First-principles data

Ag2Br6Zr [R-3] was studied in r2SCAN+rVV10, where its exfoliation energy equals 13.3 meV Å⁻², its exfoliation energy E_exf equals 61 meV atom⁻¹, its monolayer E_vac − E_VBM equals 6.62 eV and its monolayer electron affinity equals 4.59 eV. The (100) surface of half-Heusler TbNiSb [F-43m] (ending in Ni over TbSb, from the bulk band edges) was studied in HSE06 hybrid DFT (remark: 4f levels left out), where its E_vac − E_VBM equals 3.9 eV. An interstitial H atom (H_{i}) in F2Mg2O3Se [Pnma] was studied in HSE06 hybrid DFT, where its (+/0) donor level above the valence band equals 3.24 eV, its (+/0) donor level below the conduction band equals 3.57 eV, its (0/−) acceptor level above the valence band equals 3.95 eV and its (0/−) acceptor level below the conduction band equals 2.85 eV. Within r2SCAN meta-GGA, the (131) surface of Mg2TaN3 [C2/m] (ending in Mg2TaN3 over Mg2TaN3, from the bulk band edges) is found to have an EA of 3.0 eV. Within HSE06 hybrid DFT, a (001)-oriented surface of LaP7 [P21/c] (P termination above P, P and P, from the bulk band edges) is found to have an EA of 4.5 eV. Within RPA+ on HSE06's orbitals, F hopping between interstitial positions in wurtzite beryllium oxide (singly positive) (remark: At the highest saddle the closed shell isn't the lowest electronic state; this method missed its lab check) is found to have a 3D migration barrier of 2.61 eV. A (001)-oriented surface of C5H9Cl5MoNO2 [P21] (Cl (out of HCl) termination above H (out of HCl) and C) was studied in r2SCAN+rVV10, where its local magnetic moment of the topmost Mo atoms equals 0.37 Bohr magnetons. Within r2SCAN+rVV10, the (210) surface of Sb [Pm-3m] (ending in half a plane of Sb over Sb) is found to have an average surface stress (f_xx + f_yy)/2 (positive in tension) of 0.1 N/m.